First-principles data

DFT-PBEsol gives the band of the Sb-H stretch of SbH2 bonded to Si (the higher in wavenumber of 2 such; one mode per cell) at the reacting site after the step SbH3(g) → SbH2* + H* (at the two atoms of one dimer (bare Si and bare Si)) on bare Si(001)-2×1 (supercell cross-section 2.4 nm²) (remark: not checked against measurements; the product may have lower forms; rough, from few k-points) an infrared band strength per cell, summed over the two in-plane axes of 130 km/mol.
r²SCAN+rVV10 gives the band of the scissor of CH2 bonded to two C (one mode per cell) at the reacting site after the step O-H* + Ru(EtCp)(dmpd) → O-Ru(EtCp)* + Hdmpd (dmpd = 2,4-dimethylpentadienyl) on low-cristobalite SiO<sub>2</sub>(101) (single-silanol coverage: 4.9 nm⁻²) (supercell cross-section 1.6 nm²) (remark: not checked against measurements; the product may have lower forms) an IR intensity per cell with the field normal to the surface of 2.4 km/mol.